{"formula": "dissociative attachment process e + SnHCl2 → Cl + SnHCl⁻ in the gas phase", "xc": "B2GP-PLYP-D3(BJ)//ωB97X-D3(BJ)", "remark": "not checked against measurements", "0 K thermochemical threshold energy [eV]": 1.00}
{"formula": "boundary of a (22-41) twin in WC (structure type WC)", "xc": "r²SCAN", "remark": "not checked against measurements", "ideal work of separation referenced to relaxed pristine surfaces [J m-2]": 4.47, "bulk W_sep on the GB planes [J m-2]": 8.65}
{"formula": "β-Si3N4(0001) (6.0 NH2/nm², 6.0 NH/nm²)", "case": "Mo atom (in Cl3H3MoN2; bonded to N and 3 Cl, and to N of the surface) of the adsorbed product of the step N-MoCl4* + N2H4 → N-MoCl3(NHNH2)* + HCl (earlier: MoCl5 binds at N-H and loses Cl as HCl), adsorbed at a surface density of 0.67 × 10¹⁴ per cm²", "xc": "r2SCAN ΔSCF on r2SCAN+rVV10 geometries", "remark": "its lab check passed, but had no case like this; its calibration, in a metal, may not carry over; the product may have lower forms; about the mean of a spin-split line; functionals disagree widely; less sure for a transition metal in a compound", "Mo 3d5/2 BE (vs. E_vac of the adsorbate-free surface, one-point calibration to experiment) [eV]": 233.99}
{"formula": "N on O's site in amorphous In-Ga-Zn oxide (In:Ga:Zn = 1:1:2)", "case": "at an O site originally bonded to Ga at 1.80 Å, Ga at 1.88 Å, Zn at 1.96 Å", "xc": "HSE06", "remark": "a learned potential made the glass; not checked against measurements, and a related check on crystals missed; a single hole may be bound too weakly; one site in one model", "effective correlation energy U [eV]": 0.53}